First-principles data

Q: What does r²SCAN give for NiCo2Fe3Mn6 in #8 (Cm ordered phase, 67% dissimilar pairs)?
A: The cell volume per atom is 10.1 Å3/atom.

Task: estimate the PET-OMat-S (machine-learned potential) result for GaAlNb6C2 in #38 (+3% equibiaxial strain in (010)).
Answer: energy difference ΔE with respect to the unstrained lattice 18.64 meV per atom and average of the two in-plane principal stresses (tension taken as positive) 6.244 GPa

Q: What does HSE06 give for Al2Ni4HfSc in #187?
A: The formation energy per atom is -0.64 eV atom⁻¹.

Task: estimate the PBEsol result for YNiSn2 in Cmcm.
Answer: cell volume per atom 21.4 Å3/atom

Task: estimate the OFR2 result for NiCo3Ti2SiGe3 in #1 (+2% uniaxial deformation along [100]).
Answer: electronic density of states near the Fermi level (within about 0.2 eV) 0.773 states/eV per atom

Task: estimate the r²SCAN+rVV10 result for CoSr2O3Cl in #129 (ferromagnetic (100) planes stacked antiferromagnetically).
Answer: ΔE vs. the FM-initialized calculation 0.96 meV per Co atom

Q: What does vdW-DF3-opt2 give for SnCdO2 in #74?
A: The calculated bandgap energy is 0.65 eV.

Q: What does WC give for HfCa6S8 in #225 (+3% strain along the [111] axis, no transverse cell relaxation)?
A: The hole effective mass (harmonic mean over directions) is 0.631 m_0.

Q: What does PBEsol give for SnIn2Cu3 in #38?
A: The formation energy per atom is 0.12 eV atom⁻¹.

Task: estimate the HSE06+D3(BJ) result for C20H8N2S4 in #4 (external pressure of 3 GPa) (remark: doubtful).
Answer: average electron effective mass 5.80 m_0

Q: What does r²SCAN+rVV10 give for Sn2Ba4SO7 in #12?
A: The average electron effective mass is 0.46 m_0.

Task: estimate the PBEsol+DMFT result for PtSnTiSe6 in #149 (external pressure of 6 GPa).
Answer: calculated bandgap energy 0.00 eV

Task: estimate the rMS-RPBEl result for InGe2Te3 in #71 (+3% biaxial strain in (001), no Poisson relaxation).
Answer: electronic density of states near the Fermi level (within about 0.2 eV) 0.376 states/eV per atom

Q: What does HSE06 give for InAl4As4Sb in R3m (+1% biaxial strain in the (0001) plane)?
A: The average electron effective mass is 0.11 m_0.

Q: What does WC give for GeSi3C3Sn in #156 (-2% uniaxial deformation along [0001])?
A: The electronic density of states near the Fermi level (within about 0.4 eV) is 0.113 states/eV per atom.

Task: estimate the LDA result for SiCAs2 in #31 (remark: doubtful: it includes the strain energy of another functional's geometry).
Answer: formation energy per atom 0.57 eV atom⁻¹